According to r2SCAN, CoNi2Sn4 [C2/m] has a formation energy of -0.07 eV/atom.
According to perturbation theory (r2SCAN), ternary skutterudite Rh₂Ge₃Se₃ has an electronic permittivity, as AMSET was given it of 16.0.
At the full matrix elements in PBEsol, on HSE06's bands level, tetragonal ZnCN₂ [I4̄2d, tetragonal] (remark: not converged) shows an electron mobility from full matrix elements of 31 cm²/(V s).
According to r2SCAN, orthorhombic Pm₂SiO₄Se [Pbcm, orthorhombic] has a bulk modulus of 113 GPa.
According to Meep, on r2SCAN with the gap of HSE06, cubic Zn₂Ge₃O₈ [P4₃32, cubic] has a wire-grid extinction ratio at 193 nm of 6.5 dB and a wire-grid transmittance at 193 nm of 66 %.
According to PBEsol, α-MnO₂ (temperature: 300) has a share of the heat-carrying phonons' scattering that is by four-phonon collisions at 300 K by the Boltzmann equation in PBEsol of 2.6 % and a free path beyond which half of the heat is carried at 300 K by the Boltzmann equation in PBEsol of 154.4 nm.
According to self-consistent phonons (a learned potential corrected by r2SCAN, on DFT's structure as the potential relaxed it when warm), LuRhO3 [Pnma] (temperature: 300) has a lowest static frequency in the superlattice at 300 K by SCPH in a potential corrected to r2SCAN of 46 cm⁻¹, a static frequency of the softest mode that doubles the cell at 300 K by SCPH in a potential corrected to r2SCAN of 46 cm⁻¹, a static frequency of the lowest optical mode at Γ at 300 K by SCPH in a potential corrected to r2SCAN of 50 cm⁻¹, an anharmonicity σ, with zero-point motion, at 300 K by SCPH in a potential corrected to r2SCAN of 0.20, a volume at 300 K by SCPH in a potential corrected to r2SCAN of 11.18 Å³ per atom and a vibrational free energy at 300 K by SCPH in a potential corrected to r2SCAN of 34.8 meV per atom.
At the Boltzmann equation in r2SCAN+rVV10 level, tetragonal AgCuZnSiTe₄ [I4̄, tetragonal] (temperature: 300) shows a mean lattice thermal conductivity at 300 K by the Boltzmann equation in r2SCAN of 3.36 W/(m K), a lattice thermal conductivity in its worst direction at 300 K by the Boltzmann equation in r2SCAN of 3.01 W/(m K), a ratio of the best direction's lattice thermal conductivity to the worst's at 300 K by the Boltzmann equation in r2SCAN of 1.17 and a mean width of the phonons, as a share of their frequency, in r2SCAN with dispersion forces at 300 K of 1.8 %.